First-principles data

silicon dioxide (SiO2) (Imma), neutral oxygen vacancy (site 2 of 3), O-rich case, periodic cell with 36 atoms by GGA-PBE → defect formation energy 5.34 eV
MgPbSeTe (R3m), (11-20) surface, 8.5 Å film by HSE06@PBE → theoretical min. direct gap 2.305 eV
Ga2PAs (P3m1), (11-20) surface, 3.9 Å slab by PET-MAD-S 1.6+D3(BJ) (machine-learned potential) → γ_surf 0.71 J m⁻²
TiRuO4 (titanium ruthenium oxide) (I41md) by MACE-MPA-0 (machine-learned potential) → formation energy from the elements -2.11 eV atom⁻¹
O1-nickel(IV) oxide (P-3m1), free-standing 2D crystal, layer count 3 by rev-vdW-DF2 → conduction band minimum below the vacuum level 7.34 eV
HfZr3O8 (hafnium zirconium oxide) (I-42m) by SevenNet-0 (machine-learned potential) → highest zone-center phonon frequency of the computed cell 677.8 cm-1, alloy formation enthalpy from the P42/nmc parent compounds HfO2 and ZrO2 -0.430 meV/atom
monoclinic hafnium dioxide (P21/c), (001) surface, 5.2 Å slab by PW91 → ionization energy 6.96 eV
Mo4GaS8 (F-43m), (001) surface, 4.8 Å film by GGA-PBEsol → magnetic moment 0.02 μB/atom
Cd3ZnO4 (C2/m), (010) surface, 4.9 Å film by PBE+D3(BJ) (remark: doubtful: it includes the strain energy of another functional's geometry) → γ_surf 1.32 J m⁻²
α-caesium chloride (Pm-3m) by r²SCAN → reciprocal of the direction-averaged inverse hole effective mass 1.475 m_e
Ru2NiAl3 (Cmmm) by GGA-PBEsol → formation energy from the elements -0.72 eV atom⁻¹
anatase-type zirconium oxide (I41/amd), yttrium substitutional on zirconium, substitution level 1/10 by vdW-DF-C09 → total magnetization of the cell 1 μ_B, maximum spin magnetic moment on a single atom 0.098 μ_B
MgCdZn4O6 (R3), neutral Zn vacancy (site 1 of 2), 24-atom cell, from the pure elements by PBEsol+D3 (remark: doubtful: it includes the strain energy of another functional's geometry) → defect formation energy 6.34 eV
MnAsO3 (R3m), (11-20) surface, 10.9 Å slab by GGA-PBEsol → average nearest-neighbor distance 1.853 Å, separation of the film's two opposite outermost atomic planes 10.57 Å, minimum nearest-neighbour distance 1.785 Å
Ga2S2Te (I41md), mercury substitutional on gallium, substitution level 1/12 by vdW-DF-C09 (remark: doubtful: it includes the strain energy of another functional's geometry) → substitutional energy 1.81 eV
TaTiSi2, (010) film, about 10 Å thick (on the ordered crystal's own axes) by GGA-PBEsol → D(EF) 0.515 states/eV per atom
BaSrO2 (P4/mmm), (110) surface, 5.4 Å film by GGA-PBEsol → conduction band minimum below the vacuum level 1.14 eV
In2GaAs3 (Imm2), (100) surface, 4.3 Å film by GGA-PBE → average nearest-neighbor distance 2.509 Å, separation of the film's two opposite outermost atomic planes 2.697 Å, minimum nearest-neighbour distance 2.431 Å
Co3Fe3P4 (Pmm2) by LDA → magnetic moment 0.40 μB/atom
magnesia (MgO) (Fm-3m), bismuth substitutional on magnesium, 12.5% Bi-doped by HSE06 → theoretical max. energy gap near EF 3.841 eV, theoretical energy gap between occupied and unoccupied states 0.000 eV; vs lab value: undoped MgO (rock-salt, Fm-3m): band gap 7.8 eV (approximate)
intermetallic HfPtBi (I4mm), (110) surface, 9.7 Å slab by r²SCAN (remark: doubtful) → density of states within about 0.2 eV of the Fermi energy 0.288 states/eV per atom
LaZn3Pb2 (P6/mmm) by PBEsol+D3(BJ) (remark: doubtful) → density of states within about 0.4 eV of the Fermi energy 0.532 states/eV per atom
Sn2S3Se (Pm), free-standing 2D crystal, layer count 4 by PBEsol+D3(BJ) (remark: doubtful) → ionization energy 6.28 eV
GaInSb2 (P3m1), (11-20) surface, 4.4 Å film by SevenNet-0 (machine-learned potential) → γ_surf 0.26 J m⁻²